First-principles data

With WC, we obtain for MgAlB4 (P6/mmm) (2 + 2 superlattice) a density of states within about 0.4 eV of the Fermi level of 0.124 states/eV per atom. With LDA, we obtain for Pt5Se6Te4 (#156) (ε = +2.25% along [11-20], all other strain components zero) a density of states within about 0.4 eV of the Fermi level of 0.354 states/eV per atom.